β-cristobalite SiO₂ (I4̄2d), +1.5% shear strain between [110] and [001]; Tersoff (force field); energy relative to the unstrained structure 0.413 meV per atom; shearing stress 0.559 GPa
Ti4Cr (I4/m), +3% biaxial strain in the (001) plane; r2SCAN; lowest ω_opt(Γ) (< 0 if imaginary) 69.57 1/cm